Simulation summary

crystal; symmetry; method; computed band gap E_g [eV]; lab value
Ti5MoSn3; P63/mcm; r2SCAN meta-GGA; 0.00; -
CaAl2Si2; P-3m1, no. 164; r2SCAN meta-GGA; 0.00; band gap = 0 eV (CaAl2Si2 type, a metal, no gap)
Al2Te3; Cc; HSE06 hybrid DFT; 2.14; Al2Te3 (phase not stated): band gap = 2.5 eV
Na4W5S20; P1, no. 1; HSE06 hybrid DFT; 1.63; -
PbSc2Se4; Pnma; an optimally tuned hybrid with spin-orbit coupling; 1.95; -
Ti5Re4; P-3m1, no. 164; r2SCAN meta-GGA; 0.00; -
barium trimolybdate (BaMo3O10); P21/c, no. 14; HSE06 hybrid DFT; 3.77; -
boron nitride (BN); R3m, no. 160; HSE06 hybrid DFT; 7.14; BN (phase not stated): band gap = 6.0 eV (indirect)